Simulation summary

* K2Y2SeS3 (Cm, monoclinic): r²SCAN static dielectric constant 11.3